{"formula": "transition state of the gas-phase ligand exchange MoH2(EtCp)2 + SiH2Cl2 → MoH(EtCp)2Cl + SiH3Cl", "case": "singlet reaction channel", "xc": "ωB97X-D3(BJ)", "Mo-H distance (breaking bond) [Å]": 2.28, "Mo-H Mayer bond order (breaking bond)": 0.17, "Si-Cl distance (breaking bond) [Å]": 2.42, "Si-Cl Mayer bond order (breaking bond)": 0.56, "Mo-Cl distance (forming bond) [Å]": 3.12, "Mo-Cl Mayer bond order (forming bond)": 0.30}
{"formula": "free-standing rutile (P42/mnm) TiO2(110) slab with 6 cation layers", "case": "Al,F co-doped 2×1 cell, 1 Al on Ti and 1 F on O per 38 Å² cell, bare, dopants in the middle layers", "xc": "r2SCAN on r2SCAN+rVV10 geometries", "remark": "not checked against measurements", "solution energy (taking up corundum and HF and giving off rutile TiO2 and H2O) [eV per Al]": -0.437, "magnitude of the change on doping in the vacuum-level step [eV]": 0.20}
{"formula": "tetrakis(dimethylamino)tin(IV) adsorbed on clean copper(100)", "case": "molecular adsorption, coverage 0.99 nm⁻²", "xc": "r2SCAN+rVV10", "remark": "partly dissociated, with a bond stretched by over 18%; at best metastable, as a reacted form is lower in r2SCAN+rVV10", "deformation energy of the surface [eV]": 0.17, "deformation energy of the adsorbate [eV]": 2.77, "interaction energy of the deformed adsorbate and surface [eV]": -5.74, "nonlocal dispersion term of the adsorption energy [eV]": -1.17}
{"formula": "wurtzite-type AlN with yttrium substituted on 33.3% of the cation sites", "case": "(0001) layer, -1% biaxial strain, one quasi-random Al32Y16N48 structure, lowest polarization-inversion path found with no constraint on the path, 48 formula units", "xc": "HSE06 on r2SCAN+rVV10 geometries", "remark": "not checked against measurements", "switching barrier [meV per formula unit]": 17.5}
{"formula": "amorphous oxide with a metal composition of In:Ga:Zn = 1:1:2", "case": "O atom (bonded to 2 In and 2 Zn at 1.98 to 2.18 Å), defect-free, melt-quenched sample 8", "xc": "r2SCAN", "remark": "such values missed their lab check; a learned potential made the glass", "quadrupole coupling C_Q of ¹⁷O [MHz]": -2.49, "field-gradient asymmetry η": 0.85}
{"formula": "H-modified monolayer MoS2 (1.4 H/nm²)", "case": "recoil ejection of H from the surface, H recoil perpendicular to and away from the surface, outermost site, 1 H–S surface bond, cell area 1.40 nm², 0 K", "xc": "PBEsol on r2SCAN geometries", "remark": "not checked against measurements", "frozen-atom removal energy (to take neutral H far away with every atom frozen) [eV]": 1.34}
{"formula": "gaseous Co(CO)(NO)(NCMe)", "case": "name: (acetonitrile)(carbonyl)(nitrosyl)cobalt", "xc": "PBE0-D3(BJ)//ωB97X-D3(BJ)", "remark": "not checked against measurements; the double hybrid and the other functionals disagree; the ion may have a lower form", "adiabatic electron affinity (the anion is rearranged) [eV]": 1.06}
{"formula": "a-InGaO (In:Ga = 1:1)", "case": "O atom (bonded to 1 In and 2 Ga; 2.69 Å from the defect) at an O vacancy with one H 3.2 Å away (charge -1; as H on metal; the missing O was bonded to 3 In and 1 Ga; the metals nearest to the vacant site are Ga at 1.7 Å, In at 1.8 Å, In at 2.5 Å, Ga at 3.6 Å and Ga at 3.7 Å)", "xc": "r2SCAN", "remark": "such values missed their lab check; a learned potential made the glass; metals trap two of the electrons, and in HSE06 such forms are almost never as stable as charge +1", "quadrupole coupling C_Q of ¹⁷O [MHz]": 4.03, "field-gradient asymmetry η": 0.27}
{"formula": "zinc-blende GaAs", "case": "Ga_As-N_As pair, charge -2, atom: N with 4 Ga at 2.03 to 2.12 Å, part of the defect", "xc": "PBEsol ΔSCF on r2SCAN geometries", "remark": "such values missed their lab check; one k-point can split like atoms by about 0.3 eV; less sure, as charge may have moved towards the hole", "core-level N 1s binding-energy shift (relative to N on As's site at charge 0) [eV]": -0.56}
{"formula": "reaction Ir(CO)* → Ir* + CO* on Al/Ir-terminated IrAl(110) precovered with 6.8 Al(CH3) per nm²", "case": "1.02 nm² of surface per periodic cell", "xc": "optB88-vdW//rev-vdW-DF2", "remark": "the same calculation in rev-vdW-DF2 missed its lab check on clean surfaces' barriers; the layer rearranges into a higher form than its reference, and a lower one may exist; the barrier may be too high, as the path starts above the reactants' lowest state", "reverse activation barrier from the separately adsorbed products [eV]": 1.04}
{"formula": "a-Al2O3 on a-InGaZn4O7", "case": "O atom (bonded to 2 Al at 1.73 Å and 1 Zn at 1.94 Å; bonded to the added Zn; 3.7 Å into the amorphous Al2O3 from the interface) at Zn on Al's site (charge -1; 5.2 Å into the amorphous Al2O3 from the interface) in a stack", "xc": "PBEsol ΔSCF on HSE06 geometries", "remark": "atoms' shifts narrowly missed their lab check; one small model of the interface", "core-level O 1s binding-energy shift (relative to the mean line inside the amorphous Al2O3 without the defect) [eV]": -0.62, "initial-state part of the O 1s shift (relative to the mean line inside the amorphous Al2O3 without the defect) [eV]": -0.60, "final-state (screening) part of the O 1s shift (relative to the mean line inside the amorphous Al2O3 without the defect) [eV]": -0.02}
{"formula": "Pt(CH3)3Cp adsorbed on Si-terminated PtSi(011) (axes b < a < c) precovered with 5.7 Cl per nm²", "case": "1.58 nm² of surface per periodic cell", "xc": "r2SCAN+rVV10//rev-vdW-DF2", "remark": "the same calculation in rev-vdW-DF2 missed its lab check on clean surfaces; it binds differently on the clean surface", "change in adsorption energy from the clean surface (positive if weaker) [eV]": 0.57}